First-principles data

NaTlCr2Cl6 [R3]; r2SCAN+rVV10; net spin moment 0.80 μ_B/atom
SbN2S2Cl5 [C2/m]; r2SCAN+D4; net spin moment 0.00 μ_B/atom
Ni3O4 [I4/mmm]; r2SCAN+U (remark: the magnetic order is undecided); net spin moment 0.57 μ_B/atom
Ir2B [P63/mmc]; r2SCAN; net spin moment 0.00 μ_B/atom